Calculations on the band of the O-C stretch of CH2 bonded to C and O (mixed with the rock of CH3 bonded to C; the 2nd highest in wavenumber of 3 such; one mode per cell) at the reacting site after the step O-H* + Hf(OEt)4 → O-Hf(OEt)3* + EtOH on hydroxylated α-cristobalite SiO<sub>2</sub>(101) (single silanols, 4.9 OH/nm²) (1.6 nm² cell) with DFT-PBEsol (remark: not checked against measurements; the product may have lower forms) yield an IR intensity per cell from the dynamic dipole normal to the surface of 2.1 km/mol.